First-principles data

Task: estimate the HSE06 under pressure (with r²SCAN's cells and pressures) result for Te3O8 [C2].
Answer: volume deformation potential aV of the HSE06 gap -7.45 eV and volume deformation potential aV of the smallest direct HSE06 gap -6.15 eV